Computed values

When Al11O15N (P1) is calculated with r²SCAN, the largest linear electro-optic coefficient is 0.19 pm/V, the max. electro-optic FOM (n³r) is 1.02 pm/V and the maximum n³r/ε with ε along the applied field is 0.12 pm/V. We ran r²SCAN on ScGeSbO6 (P42nm) and found that its largest linear electro-optic coefficient is 0.20 pm/V, its max. electro-optic FOM (n³r) is 1.94 pm/V and its maximum n³r/ε with ε along the applied field is 0.16 pm/V. We ran r²SCAN on stannite-type copper zinc germanium sulfide and found that its largest linear electro-optic coefficient is 3.80 pm/V, its max. electro-optic FOM (n³r) is 88.7 pm/V and its maximum n³r/ε with ε along the applied field is 8.43 pm/V. We ran r²SCAN and r²SCAN+rVV10 on potassium thioarsenite (K3AsS3) (P213) and found that its largest linear electro-optic coefficient is 0.60 pm/V, its max. electro-optic FOM (n³r) is 3.88 pm/V, its maximum n³r/ε with ε along the applied field is 0.50 pm/V and its optical index n is 1.864.